First-principles data

DFT (PBEsol) gives titanium gallium nitride (Ti5Ga2N3) (space group R-3m) (at 4 GPa) a mean density of states in a window of roughly ±0.2 eV centred on E_F of 0.501 states/eV per atom.
DFT (PBEsol) gives In3BN2P2 (space group P3m1) (-3.6% biaxial strain in the (0001) plane, other dimensions held) a mean density of states in a window of roughly ±0.2 eV centred on E_F of 0.141 states/eV per atom, an energy relative to the unstrained structure of 33.09 meV atom⁻¹ and a direction-averaged in-plane stress σ_ip (positive for tension) of -9.182 GPa.
TPSS gives hafnium titanium molybdenum silicide (HfTi4MoSi4) (space group P4/m) a mean density of states in a window of roughly ±0.2 eV centred on E_F of 0.468 states/eV per atom.
TM predicts that RuRhCo (space group P3m1) has a mean density of states in a window of roughly ±0.2 eV centred on E_F of 0.985 states/eV per atom, a DOS spin polarization near E_F of -9.87 % and a largest local spin magnetic moment μ_spin of 1.881 Bohr magnetons.